Relaxed structures from a DFT study of Ti substituting for Si at the coincidence interface of Si-terminated CoSi2(111) with Si-terminated 3C-SiC(111)

They can include metastable forms and reference structures, such as a clean host or a free molecule. Learned potentials proposed many of the starting structures, and made any amorphous part.

A periodic cell (C52Co36Si123Ti), relaxed in r2SCAN with the first 53 atoms held:
212
Lattice="11.2757 0 0 -5.6379 9.765 0 0 0 22.6216" pbc="T T T"
Co 0.56 2.131 0.224
Co 3.724 2.077 0.18
Co 7.621 2.184 0.18
Co 5.58 5.506 0.18
Co -4.067 8.218 0.224
Co 3.518 9.182 0.224
Co -1.726 5.23 0.847
Co 1.977 5.653 0.847
Co -0.24 8.648 0.847
Si 2.005 0.775 1.145
Si 9.608 1.346 1.145
Si 5.312 7.645 1.145
Si 5.624 1.184 1.162
Si 0.259 4.25 1.183
Si 3.857 4.306 1.162
Si 7.444 4.276 1.162
Si -2.081 7.419 1.183
Si 1.834 7.861 1.183
Si 0.004 0 19.827
Si 6.062 1.487 19.945
Si 0.769 2.977 19.949
Si 3.901 3.776 19.945
Si 6.963 4.503 19.945
Si -3.438 7.615 19.949
Si 2.681 8.939 19.949
Si 2.999 0.852 20.002
Si 9.044 2.169 20.002
Si -1.332 5.279 19.962
Si 1.738 5.97 19.962
Si 4.882 6.745 20.002
Si -0.395 8.283 19.962
C -0.994 3.494 20.524
C 2.13 4.197 20.493
C -3.062 5.826 20.493
C 3.115 7.154 20.524
C -2.11 8.883 20.524
C 0.944 9.508 20.493
C 9.593 0.386 20.564
C 1.181 1.268 20.564
C 4.352 2.074 20.629
C 7.309 2.729 20.629
C 5.264 4.963 20.629
C 0.004 6.51 20.604
C 6.151 8.112 20.564
Si 5.642 3.255 22.177
Si 0.004 0 22.281
Si 2.08 3.745 22.298
Si -3.429 6.095 22.298
Si 1.361 9.69 22.298
Si -1.45 3.329 22.35
Si 3.486 6.842 22.35
Si -2.024 9.36 22.35
Si 0.004 6.51 22.529
Si 0.16 2.137 2.619
Si 3.748 2.14 2.612
Si 7.553 2.173 2.612
Si 5.622 5.452 2.612
Si -3.862 8.56 2.618
Si 3.711 8.831 2.62
Si 1.868 5.365 2.993
Si -1.923 5.463 2.993
Si 0.058 8.698 2.993
Co 1.933 0.965 3.406
Co 5.671 1.122 3.435
Co 9.478 1.188 3.406
Co 3.778 4.295 3.435
Co 7.471 4.346 3.436
Co 1.937 7.581 3.448
Co 5.513 7.611 3.406
Co -0.038 4.296 3.45
Co -1.894 7.65 3.45
Si 5.639 3.254 4.241
Si 0.003 -0.001 4.288
Si 3.79 0.029 4.314
Si 7.594 0.06 4.253
Si 1.898 3.159 4.253
Si 9.357 3.265 4.314
Si 0.001 6.509 4.305
Si 3.772 6.471 4.312
Si 7.429 6.543 4.253
Si 1.869 1.05 5.754
Si 5.631 1.073 5.764
Si 9.437 1.091 5.755
Si 0.015 4.333 5.771
Si 7.536 4.338 5.765
Si 3.755 4.356 5.764
Si -1.889 7.588 5.771
Si 1.88 7.609 5.771
Si 5.616 7.623 5.755
Co 7.53 0.005 6.543
Co 1.883 3.244 6.543
Co 5.641 3.255 6.509
Co 7.511 6.516 6.543
Co -1.837 3.251 6.585
Co 0.002 6.51 6.56
Co 3.745 6.546 6.584
Co -1.899 9.733 6.585
Co 0.004 0 6.651
Si 3.772 2.155 7.227
Si 7.531 2.184 7.227
Si 5.624 5.426 7.226
Si -1.884 5.417 7.342
Si 1.894 5.422 7.342
Si 0.002 8.691 7.343
Si 0.04 2.164 7.412
Si -3.777 8.652 7.413
Si 3.75 8.714 7.412
Si 7.447 0.013 8.831
Si 1.93 3.314 8.831
Si 5.641 3.256 8.775
Si 7.547 6.441 8.831
Si -1.777 3.254 8.853
Ti 0.002 6.509 8.907
Si 3.713 6.596 8.852
Si -1.926 9.681 8.854
Si 0.003 0 8.956
Co 3.765 2.124 9.446
Co 7.559 2.198 9.446
Co 5.598 5.447 9.445
Co -1.814 5.351 9.805
Co 1.915 5.516 9.804
Co -0.091 8.663 9.804
Co 0.196 2.159 9.872
Co -3.861 8.518 9.875
Co 3.674 8.852 9.873
Si 5.687 1.162 10.168
Si 0.096 4.294 10.232
Si 3.805 4.262 10.168
Si 7.429 4.343 10.168
Si -1.961 7.538 10.232
Si 1.875 7.698 10.23
Si 2.048 0.961 10.29
Si 9.424 1.29 10.289
Si 5.451 7.515 10.289
Si -1.37 5.287 12.276
Si 1.75 5.932 12.276
Si -0.368 8.312 12.276
Si 0.77 2.957 12.356
Si -3.456 7.624 12.356
Si 2.699 8.951 12.355
Si 3.012 0.799 12.468
Si 6.069 1.498 12.463
Si 9.084 2.206 12.468
Si 3.906 3.764 12.463
Si 6.95 4.504 12.463
Si 4.829 6.761 12.468
Si 0.005 0 12.614
C 0.004 6.51 12.914
C -0.929 3.515 13.018
C 2.131 4.199 13.005
C -3.061 5.824 13.005
C 3.064 7.201 13.018
C -2.124 8.816 13.018
C 0.942 9.508 13.005
C 9.555 0.468 13.11
C 1.271 1.261 13.111
C 4.333 2.019 13.075
C 7.367 2.741 13.075
C 5.225 5.007 13.075
C 6.1 8.037 13.11
Si 0.004 6.511 14.842
Si -0.89 3.52 14.912
Si 2.148 4.248 14.913
Si -3.028 5.785 14.913
Si 3.04 7.232 14.912
Si -2.139 8.78 14.912
Si 0.891 9.499 14.913
Si 9.539 0.481 14.99
Si 1.291 1.267 14.99
Si 4.335 2.01 14.961
Si 7.374 2.747 14.961
Si 5.216 5.01 14.961
Si 6.095 8.017 14.99
C 0.42 4.766 15.516
C -1.715 7.022 15.516
C 1.306 7.743 15.516
C 4.788 0.254 15.55
C 7.804 0.987 15.569
C -0.456 1.767 15.556
C 2.596 2.517 15.57
C 5.642 3.256 15.569
C 8.668 4.016 15.55
C 3.469 5.496 15.55
C 6.525 6.262 15.57
C 4.342 8.484 15.555
C -3.874 9.28 15.555
Si -0.459 1.762 17.435
Si 0.421 4.766 17.422
Si -1.715 7.021 17.422
Si 1.306 7.744 17.422
Si 4.348 8.484 17.435
Si -3.877 9.286 17.435
Si 4.765 0.254 17.453
Si 7.799 0.969 17.459
Si 2.583 2.53 17.459
Si 5.642 3.255 17.451
Si 8.679 3.997 17.453
Si 3.481 5.515 17.453
Si 6.543 6.267 17.459
C 0.004 0 17.976
C 0.827 3.014 18.049
C -3.435 7.546 18.049
C 2.62 8.971 18.048
C 3.025 0.797 18.083
C 6.059 1.5 18.063
C 9.079 2.219 18.083
C 3.913 3.772 18.063
C 6.954 4.495 18.063
C -1.303 5.27 18.058
C 1.732 6 18.058
C 4.821 6.75 18.083
C -0.418 8.262 18.058

A periodic cell (C52Co36Si123Ti), relaxed in r2SCAN with the first 53 atoms held:
212
Lattice="11.2757 0 0 -5.6379 9.765 0 0 0 22.6216" pbc="T T T"
Co 0.56 2.131 0.224
Co 3.724 2.077 0.18
Co 7.621 2.184 0.18
Co 5.58 5.506 0.18
Co -4.067 8.218 0.224
Co 3.518 9.182 0.224
Co -1.726 5.23 0.847
Co 1.977 5.653 0.847
Co -0.24 8.648 0.847
Si 2.005 0.775 1.145
Si 9.608 1.346 1.145
Si 5.312 7.645 1.145
Si 5.624 1.184 1.162
Si 0.259 4.25 1.183
Si 3.857 4.306 1.162
Si 7.444 4.276 1.162
Si -2.081 7.419 1.183
Si 1.834 7.861 1.183
Si 0.004 0 19.827
Si 6.062 1.487 19.945
Si 0.769 2.977 19.949
Si 3.901 3.776 19.945
Si 6.963 4.503 19.945
Si -3.438 7.615 19.949
Si 2.681 8.939 19.949
Si 2.999 0.852 20.002
Si 9.044 2.169 20.002
Si -1.332 5.279 19.962
Si 1.738 5.97 19.962
Si 4.882 6.745 20.002
Si -0.395 8.283 19.962
C -0.994 3.494 20.524
C 2.13 4.197 20.493
C -3.062 5.826 20.493
C 3.115 7.154 20.524
C -2.11 8.883 20.524
C 0.944 9.508 20.493
C 9.593 0.386 20.564
C 1.181 1.268 20.564
C 4.352 2.074 20.629
C 7.309 2.729 20.629
C 5.264 4.963 20.629
C 0.004 6.51 20.604
C 6.151 8.112 20.564
Si 5.642 3.255 22.177
Si 0.004 0 22.281
Si 2.08 3.745 22.298
Si -3.429 6.095 22.298
Si 1.361 9.69 22.298
Si -1.45 3.329 22.35
Si 3.486 6.842 22.35
Si -2.024 9.36 22.35
Si 0.004 6.51 22.529
Si 0.155 2.141 2.622
Si 3.745 2.142 2.612
Si 7.554 2.169 2.614
Si 5.627 5.455 2.613
Si -3.856 8.563 2.622
Si 3.712 8.825 2.623
Si 1.869 5.366 2.991
Si -1.92 5.466 2.992
Si 0.06 8.698 2.991
Co 1.932 0.972 3.409
Co 5.667 1.119 3.43
Co 9.474 1.183 3.409
Co -0.039 4.304 3.447
Co 3.779 4.301 3.43
Co 7.479 4.345 3.43
Co -1.885 7.65 3.446
Co 1.933 7.575 3.446
Co 5.52 7.61 3.409
Si 7.591 0.056 4.246
Si 1.896 3.166 4.246
Si 5.642 3.255 4.191
Si 7.438 6.544 4.245
Si 0.004 0 4.287
Si 3.785 0.025 4.312
Si 9.367 3.262 4.312
Si 0.003 6.51 4.308
Si 3.772 6.48 4.311
Si 1.869 1.055 5.755
Si 5.625 1.074 5.767
Si 9.435 1.088 5.756
Si 0.013 4.334 5.762
Si 7.542 4.331 5.767
Si 3.76 4.364 5.767
Si -1.885 7.591 5.761
Si 1.883 7.606 5.761
Si 5.623 7.624 5.755
Co 1.878 3.269 6.53
Co 5.642 3.257 6.463
Co -3.739 6.51 6.529
Co 1.875 9.753 6.53
Co 0.005 0 6.65
Co -1.825 3.253 6.586
Co 0.004 6.511 6.567
Co 3.74 6.556 6.585
Co -1.901 9.723 6.586
Si 3.743 2.142 7.232
Si 7.558 2.166 7.233
Si 5.63 5.459 7.232
Si 0.052 2.167 7.395
Si -1.854 5.411 7.352
Si 1.887 5.449 7.352
Si -3.779 8.641 7.395
Si -0.016 8.671 7.352
Si 3.743 8.723 7.395
Ti 5.642 3.257 8.785
Si 1.94 3.366 8.798
Si -3.686 6.406 8.796
Si 0.005 6.511 8.824
Si 1.762 9.761 8.798
Si -1.77 3.243 8.851
Si 3.722 6.608 8.851
Si -1.938 9.682 8.851
Si 0.005 0 8.951
Co 3.692 2.131 9.494
Co 7.591 2.13 9.494
Co 5.645 5.508 9.494
Co -1.769 5.355 9.784
Co 1.892 5.553 9.784
Co -0.109 8.625 9.783
Co 0.264 2.187 9.873
Co -3.87 8.446 9.874
Co 3.62 8.897 9.874
Si 5.651 1.094 10.195
Si 3.765 4.33 10.195
Si 7.511 4.344 10.195
Si 0.117 4.351 10.216
Si -1.92 7.493 10.215
Si 1.818 7.688 10.215
Si 2.015 0.861 10.312
Si 9.528 1.31 10.312
Si 5.383 7.594 10.314
Si -1.358 5.292 12.273
Si 1.74 5.94 12.273
Si -0.37 8.299 12.273
Si 0.776 2.958 12.35
Si -3.458 7.618 12.35
Si 2.694 8.955 12.35
Si 3.015 0.794 12.475
Si 6.067 1.482 12.473
Si 9.087 2.211 12.475
Si 3.893 3.774 12.473
Si 6.965 4.51 12.473
Si 4.823 6.761 12.475
Si 0.004 0 12.624
C 0.004 6.51 12.926
C -0.924 3.518 13.015
C 2.123 4.208 13.013
C -3.049 5.826 13.013
C 3.059 7.203 13.015
C -2.124 8.81 13.015
C 0.938 9.497 13.013
C 9.551 0.469 13.114
C 1.274 1.263 13.114
C 4.331 2.023 13.072
C 7.364 2.736 13.072
C 5.23 5.007 13.072
C 6.1 8.034 13.114
Si 0.004 6.51 14.849
Si -0.887 3.521 14.91
Si 2.145 4.251 14.916
Si -3.023 5.786 14.915
Si 3.039 7.233 14.91
Si -2.14 8.777 14.91
Si 0.89 9.494 14.915
Si 9.537 0.481 14.992
Si 1.292 1.269 14.992
Si 4.334 2.012 14.961
Si 7.373 2.745 14.961
Si 5.219 5.01 14.961
Si 6.096 8.016 14.992
C 4.786 0.254 15.55
C 8.669 4.015 15.549
C 0.419 4.767 15.521
C 3.471 5.497 15.55
C -1.714 7.023 15.521
C 1.306 7.742 15.521
C 7.802 0.986 15.571
C -0.456 1.767 15.556
C 2.596 2.519 15.571
C 5.642 3.255 15.569
C 6.527 6.261 15.571
C 4.341 8.484 15.556
C -3.874 9.28 15.556
Si -0.459 1.762 17.435
Si 0.42 4.766 17.425
Si -1.715 7.022 17.425
Si 1.306 7.743 17.425
Si 4.348 8.484 17.435
Si -3.877 9.286 17.435
Si 4.764 0.254 17.453
Si 7.798 0.969 17.46
Si 2.583 2.531 17.46
Si 5.642 3.255 17.451
Si 8.68 3.996 17.453
Si 3.481 5.516 17.453
Si 6.544 6.266 17.46
C 0.004 0 17.976
C 0.827 3.014 18.05
C -3.436 7.546 18.05
C 2.62 8.971 18.05
C 3.025 0.797 18.084
C 6.059 1.5 18.063
C 9.079 2.219 18.084
C 3.913 3.772 18.063
C 6.954 4.494 18.063
C -1.303 5.269 18.06
C 1.732 5.999 18.06
C 4.821 6.75 18.084
C -0.417 8.263 18.06

A periodic cell (C52Co36Si123Ti), relaxed in r2SCAN with the first 53 atoms held:
212
Lattice="11.2757 0 0 -5.6379 9.765 0 0 0 22.6216" pbc="T T T"
Co 0.56 2.131 0.224
Co 3.724 2.077 0.18
Co 7.621 2.184 0.18
Co 5.58 5.506 0.18
Co -4.067 8.218 0.224
Co 3.518 9.182 0.224
Co -1.726 5.23 0.847
Co 1.977 5.653 0.847
Co -0.24 8.648 0.847
Si 2.005 0.775 1.145
Si 9.608 1.346 1.145
Si 5.312 7.645 1.145
Si 5.624 1.184 1.162
Si 0.259 4.25 1.183
Si 3.857 4.306 1.162
Si 7.444 4.276 1.162
Si -2.081 7.419 1.183
Si 1.834 7.861 1.183
Si 0.004 0 19.827
Si 6.062 1.487 19.945
Si 0.769 2.977 19.949
Si 3.901 3.776 19.945
Si 6.963 4.503 19.945
Si -3.438 7.615 19.949
Si 2.681 8.939 19.949
Si 2.999 0.852 20.002
Si 9.044 2.169 20.002
Si -1.332 5.279 19.962
Si 1.738 5.97 19.962
Si 4.882 6.745 20.002
Si -0.395 8.283 19.962
C -0.994 3.494 20.524
C 2.13 4.197 20.493
C -3.062 5.826 20.493
C 3.115 7.154 20.524
C -2.11 8.883 20.524
C 0.944 9.508 20.493
C 9.593 0.386 20.564
C 1.181 1.268 20.564
C 4.352 2.074 20.629
C 7.309 2.729 20.629
C 5.264 4.963 20.629
C 0.004 6.51 20.604
C 6.151 8.112 20.564
Si 5.642 3.255 22.177
Si 0.004 0 22.281
Si 2.08 3.745 22.298
Si -3.429 6.095 22.298
Si 1.361 9.69 22.298
Si -1.45 3.329 22.35
Si 3.486 6.842 22.35
Si -2.024 9.36 22.35
Si 0.004 6.51 22.529
Si 0.115 2.134 2.626
Si 3.698 2.129 2.614
Si 7.533 2.148 2.601
Si 5.576 5.443 2.612
Si -3.902 8.547 2.619
Si 3.673 8.827 2.614
Si 1.796 5.346 2.994
Si -1.951 5.399 2.991
Si 0.041 8.637 2.987
Co 1.86 0.959 3.423
Co 5.639 1.077 3.378
Co 9.431 1.161 3.448
Co 3.709 4.287 3.445
Co 7.429 4.313 3.406
Co -1.918 7.594 3.414
Co 5.448 7.604 3.424
Co -0.078 4.255 3.514
Co 1.917 7.554 3.483
Si 5.596 3.214 4.148
Si 7.38 6.51 4.166
Si -1.893 9.752 4.191
Si 7.539 0.027 4.273
Si 1.83 3.146 4.31
Si -0.037 6.47 4.317
Si 5.564 9.751 4.321
Si 9.299 3.23 4.352
Si 3.712 6.45 4.365
Si 5.583 1.029 5.677
Si 7.463 4.281 5.714
Si -1.946 7.522 5.7
Si 1.741 1.025 5.764
Si 9.318 1.062 5.826
Si -0.096 4.277 5.849
Si 3.631 4.333 5.768
Si 1.804 7.582 5.817
Si 5.489 7.616 5.76
Co 5.562 3.216 6.384
Co 7.428 6.48 6.4
Co -1.953 9.679 6.41
Co -0.097 6.479 6.571
Co 1.743 9.749 6.585
Co 1.792 3.194 6.69
Co 9.282 3.216 6.658
Co 3.655 6.495 6.707
Co 5.517 9.739 6.798
Si 3.75 2.066 6.966
Si 5.598 5.355 7.022
Si -3.807 8.608 7.092
Si -2.028 5.423 7.306
Si 7.346 2.159 7.355
Si 1.724 5.433 7.412
Si -0.164 8.648 7.355
Si -0.157 2.177 7.498
Si 3.549 8.726 7.469
Si 5.359 3.292 8.67
Si 7.255 6.519 8.685
Si -2.189 9.707 8.669
Si -0.286 6.549 8.843
Si 7.034 0.099 8.918
Si 9.095 3.286 8.939
Si 1.514 3.457 8.969
Si 3.357 6.71 8.963
Si 10.811 0.182 9.107
Co 3.337 2.26 9.059
Co 5.266 5.536 9.148
Co -4.257 8.743 9.263
Co -2.18 5.481 9.586
Co 7.02 2.199 9.693
Co 1.599 5.577 9.842
Co -0.497 8.681 9.835
Co 3.273 8.894 9.89
Co -0.094 2.284 10.047
Si 3.565 4.319 10.092
Si 7.067 4.464 10.126
Si 1.823 1.022 10.205
Si 5.232 7.585 10.184
Si -2.498 7.657 10.225
Si 1.44 7.726 10.237
Si -0.329 4.505 10.292
Si 9.007 1.353 10.372
Ti 4.789 1.323 10.467
Si 0.793 2.95 12.342
Si 1.747 5.975 12.264
Si -0.365 8.365 12.259
Si 2.747 8.975 12.299
Si 6.337 1.56 12.386
Si 3.936 3.823 12.373
Si -1.257 5.264 12.433
Si 4.885 6.803 12.412
Si 3.002 0.751 12.454
Si 9.185 2.219 12.529
Si 7.014 4.53 12.469
Si -3.329 7.536 12.464
Si 0.082 0.017 12.605
C 4.424 2.011 12.877
C 2.158 4.218 12.966
C 5.268 5.032 13.033
C 0.038 6.561 12.969
C 3.108 7.219 12.976
C 1.006 9.541 12.977
C 9.632 0.461 13.113
C 1.331 1.283 13.135
C 7.484 2.805 13.129
C -0.85 3.51 13.108
C -2.97 5.775 13.077
C 6.195 8.036 13.069
C -2.085 8.819 13.07
Si 4.398 2.006 14.875
Si 2.187 4.259 14.885
Si 5.247 5.023 14.928
Si 0.043 6.537 14.875
Si 3.081 7.244 14.878
Si -2.101 8.786 14.941
Si 0.941 9.52 14.887
Si 9.595 0.477 14.985
Si 1.342 1.274 15
Si 7.434 2.768 14.989
Si -0.835 3.516 14.973
Si -2.974 5.766 14.965
Si 6.147 8.022 14.97
C 4.834 0.271 15.527
C 2.66 2.526 15.529
C 5.674 3.262 15.533
C 0.468 4.78 15.53
C 3.503 5.506 15.529
C -1.679 7.03 15.548
C 1.351 7.765 15.51
C 4.388 8.48 15.543
C 7.853 0.996 15.566
C -0.406 1.76 15.576
C 8.721 4.015 15.605
C 6.561 6.262 15.562
C -3.837 9.285 15.566
Si 4.792 0.268 17.442
Si -0.43 1.757 17.446
Si 2.621 2.535 17.439
Si 5.657 3.258 17.434
Si 0.452 4.773 17.43
Si 3.502 5.521 17.44
Si -1.691 7.027 17.44
Si 1.334 7.755 17.418
Si 4.374 8.482 17.427
Si -3.856 9.287 17.44
Si 7.827 0.972 17.456
Si 8.707 3.997 17.482
Si 6.561 6.268 17.456
C 0.856 3.015 18.043
C 2.645 8.976 18.047
C -5.613 9.762 17.981
C 3.048 0.802 18.076
C 6.081 1.508 18.057
C 9.104 2.217 18.093
C 3.933 3.778 18.056
C 6.968 4.495 18.061
C -1.277 5.274 18.071
C 1.755 6.009 18.058
C 4.838 6.751 18.08
C -3.418 7.546 18.053
C -0.395 8.273 18.055

A slab (C52Co36Si123Ti, net moment 1 μB), relaxed in r2SCAN with the first 53 atoms held:
212
Lattice="11.2757 0 0 -5.6379 9.765 0 0 0 33.52" pbc="T T F"
Si 0.004 0 13.895
Si 6.061 1.487 14.012
Si 0.769 2.977 14.017
Si 3.901 3.776 14.012
Si 6.963 4.503 14.012
Si -1.332 5.278 14.03
Si 1.738 5.97 14.03
Si -3.438 7.615 14.017
Si -0.395 8.283 14.03
Si 2.681 8.939 14.017
Si 2.999 0.852 14.07
Si 9.044 2.168 14.07
Si 4.882 6.745 14.07
C 9.593 0.386 14.632
C 1.181 1.268 14.632
C -0.994 3.494 14.591
C 2.13 4.197 14.561
C -3.062 5.826 14.561
C 3.115 7.154 14.591
C 6.151 8.112 14.632
C -2.11 8.883 14.591
C 0.944 9.508 14.561
C 4.352 2.074 14.696
C 7.309 2.729 14.696
C 5.264 4.963 14.696
C 0.004 6.51 14.671
Si 5.642 3.255 16.244
Si 0.004 0 16.348
Si -1.45 3.329 16.417
Si 2.08 3.745 16.365
Si -3.429 6.095 16.365
Si 3.485 6.842 16.417
Si -2.024 9.36 16.417
Si 1.361 9.69 16.365
Si 0.004 6.51 16.596
Co 0.56 2.131 16.913
Co 3.724 2.077 16.869
Co 7.621 2.183 16.869
Co 5.58 5.505 16.869
Co -4.067 8.218 16.913
Co 3.518 9.182 16.913
Co -1.726 5.23 17.536
Co 1.977 5.653 17.536
Co -0.24 8.648 17.536
Si 2.005 0.775 17.835
Si 9.608 1.346 17.835
Si 5.312 7.645 17.835
Si 5.624 1.184 17.851
Si 0.259 4.25 17.872
Si 3.857 4.306 17.851
Si 7.444 4.276 17.851
Si -2.081 7.419 17.872
Si 1.834 7.861 17.872
Si 3.037 0.752 6.504
Si 6.074 1.502 6.512
Si 9.109 2.252 6.503
Si 0.878 3.01 6.503
Si 3.914 3.759 6.513
Si 6.946 4.509 6.514
Si -1.298 5.26 6.5
Si 1.74 6.007 6.501
Si 4.777 6.758 6.506
Si -3.462 7.508 6.505
Si -0.429 8.264 6.5
Si 2.599 9.009 6.505
Si -5.638 9.764 6.504
C 9.538 0.496 7.092
C 1.301 1.254 7.091
C 4.338 2.002 7.103
C 7.377 2.755 7.103
C -0.861 3.506 7.087
C 2.179 4.26 7.102
C 5.214 5.01 7.108
C -3.026 5.757 7.105
C 0.006 6.51 7.09
C 3.041 7.257 7.092
C 6.081 8.011 7.093
C -2.161 8.764 7.091
C 0.868 9.514 7.103
Si 9.538 0.494 8.994
Si 1.3 1.259 8.994
Si 4.335 2.005 9.007
Si 7.377 2.75 9.007
Si -0.864 3.506 8.991
Si 2.174 4.265 9.006
Si 5.214 5.011 9.01
Si -3.023 5.756 9.007
Si 0.005 6.51 8.994
Si 3.04 7.258 8.994
Si 6.084 8.012 8.995
Si -2.161 8.765 8.994
Si 0.865 9.511 9.006
C 4.766 0.251 9.623
C 7.804 0.992 9.617
C -0.443 1.754 9.595
C 2.599 2.514 9.616
C 5.641 3.255 9.615
C 8.682 3.998 9.622
C 0.434 4.76 9.608
C 3.479 5.516 9.624
C 6.522 6.261 9.618
C -1.725 7.013 9.61
C 1.305 7.757 9.61
C 4.345 8.502 9.597
C -3.891 9.274 9.596
Si 4.756 0.255 11.525
Si 7.802 0.972 11.515
Si -0.453 1.754 11.487
Si 2.584 2.526 11.515
Si 5.642 3.255 11.508
Si 8.683 3.988 11.525
Si 0.425 4.761 11.507
Si 3.487 5.523 11.525
Si 6.54 6.268 11.516
Si -1.722 7.02 11.508
Si 1.308 7.75 11.508
Si 4.352 8.493 11.488
Si -3.887 9.284 11.487
C 0.004 0 12.04
C 3.018 0.794 12.146
C 6.059 1.5 12.123
C 9.085 2.214 12.146
C 0.829 3.007 12.113
C 3.913 3.772 12.123
C 6.954 4.494 12.123
C -1.302 5.266 12.13
C 1.734 6.001 12.13
C 4.822 6.758 12.146
C -3.442 7.547 12.114
C -0.42 8.263 12.131
C 2.625 8.977 12.113
Si 0.169 2.135 19.31
Si 3.76 2.131 19.304
Si 7.553 2.179 19.301
Si 5.616 5.444 19.301
Si -3.864 8.55 19.312
Si 3.709 8.833 19.306
Si 1.873 5.352 19.682
Si -1.927 5.462 19.691
Si 0.068 8.693 19.683
Co 1.948 0.952 20.087
Co 5.686 1.127 20.128
Co 9.482 1.194 20.082
Co 3.787 4.271 20.13
Co 7.454 4.347 20.129
Co 1.953 7.574 20.14
Co 5.493 7.604 20.078
Co -0.042 4.289 20.153
Co -1.892 7.653 20.151
Si 7.594 0.058 20.937
Si 1.904 3.151 20.945
Si 7.42 6.544 20.946
Si -5.627 9.761 20.918
Si 3.817 0.04 21.009
Si 5.641 3.245 20.983
Si 9.334 3.273 21.009
Si 3.775 6.429 20.999
Si 0.013 6.508 21.012
Si 1.897 1.046 22.447
Si 9.43 1.064 22.43
Si 5.594 7.604 22.427
Si 5.659 1.088 22.48
Si 0.02 4.307 22.49
Si 3.771 4.314 22.482
Si 7.492 4.332 22.48
Si -1.88 7.614 22.491
Si 1.924 7.598 22.47
Co 1.893 3.217 23.221
Co 7.469 6.542 23.228
Co -5.627 9.752 23.225
Co 1.911 9.763 23.217
Co 3.785 0.009 23.267
Co 5.634 3.239 23.266
Co 9.391 3.206 23.267
Co 0.048 6.522 23.261
Co 3.763 6.482 23.261
Si 0.007 2.156 24.043
Si 3.772 8.662 24.045
Si 3.762 2.16 24.071
Si 7.519 2.158 24.059
Ti -1.877 5.416 24.091
Si 1.883 5.396 24.061
Si 5.642 5.416 24.056
Si -3.741 8.685 24.051
Si 0.024 8.677 24.063
Si 1.885 3.241 25.537
Si -5.631 9.753 25.544
Si 1.897 9.754 25.539
Si 5.647 3.247 25.572
Si 9.401 3.208 25.601
Si 0.041 6.519 25.589
Si 3.762 6.5 25.56
Si 7.488 6.526 25.578
Si -1.864 9.755 25.562
Co 0.02 2.146 26.332
Co 7.512 2.142 26.347
Co 5.635 5.414 26.346
Co -3.756 8.687 26.34
Co 3.77 8.672 26.332
Co 3.764 2.167 26.363
Co -1.877 5.422 26.419
Co 1.901 5.402 26.354
Co 0.028 8.688 26.356
Si 1.897 1.079 27.005
Si 5.634 1.079 27.02
Si 9.409 1.074 26.999
Si 0.018 4.32 27.001
Si 3.768 4.326 27.018
Si 7.515 4.321 27.002
Si -1.864 7.609 27.003
Si 1.897 7.577 27.014
Si 5.646 7.587 27.001
